Simulation summary

Formula	Space group	System	Theory	Remark	Result
Cd1 Ga1 In1 O4	R3m	shear strain of +6.75% between the [1-100] and [11-20] directions	GGA-PBE	-	mean nearest-neighbour (NN) spacing 2.058 Å; shortest O–neighbor distance in the first coordination shell 1.949 Å; maximum distance from O to its first-shell neighbors 2.321 Å
Ag1 Au1 Sb4 Y2	P-4m2	-	PET-OMat-S (machine-learned potential)	-	K_0 67 GPa
Pt1 Si1	P2_13	-	PET-MAD-S 1.6 (machine-learned potential)	without LO-TO splitting	maximum zone-center phonon frequency (no LO-TO splitting) 294 cm-1
Al1 Ga1 Li2 O4	C2/m	(001) in-plane biaxial strain of +2%	PBE+D3	doubtful	harmonic average of the effective mass of holes over crystal directions 1.223 m₀